Al1 Sn3 Zr12 (space group P4/mmm) by r2SCAN meta-GGA → DOS at the Fermi level 0.85 per eV per atom
Bi1 Gd1 (space group Fm-3m) by r2SCAN+rVV10 → mean atomic volume 31.9 Å³ per atom
Rh8 W1 (space group I4/mmm) by r2SCAN meta-GGA → 400–700 nm absorption cross section per volume of a sphere in water in the small-particle limit 6.5 μm²/μm³, 700–1350 nm absorption cross section per volume of a sphere in water in the small-particle limit 2.2 μm²/μm³
Pd2NbGa (space group P4/mmm) by r2SCAN meta-GGA → Vzz(Pd) 1.90 ×10²¹ V/m², asymmetry parameter of the electric field gradient at Pd 0.00, absolute value of eQV_zz/h at the palladium nucleus 30.3 MHz, highest ν_NQR(Pd) 9.09 MHz, Vzz(Nb) -2.06 ×10²¹ V/m², asymmetry parameter of the electric field gradient at Nb 0.00